With r²SCAN+rVV10, we obtain for initially adsorbate-free 4H-SiC(11-20) bearing 14.9 adsorbed HCl per nm² (cell area 1.07 nm²) (remark: a rebuilt layer, which a real surface needn't reach; from a provisional projection) a mean ICOHP for H-C pairs where the added H binds to 1 C of -8.59 eV and a mean BO(H–C) by ICOBI, added H bonded to 1 C of 0.88.